{"formula": "Pb₃Sn₂S₂Se₃(112̄0)", "sg": "R3m", "case": "6.3 Å thin film", "xc": "DFT (LDA)", "remark": "doubtful: it includes the strain energy of another functional's geometry", "surface energy per unit area [J m⁻²]": 0.51}
{"formula": "BaZn₂AlGe(100)", "sg": "I4mm", "case": "13.3 Å thin film", "xc": "OFR2", "remark": "doubtful: it includes the strain energy of another functional's geometry", "surface energy per unit area [J m⁻²]": 0.85}